DFT results

Calculations on PtPdCuSn [I-4m2] with DFT-PBEsol yield a K0 of 185 GPa.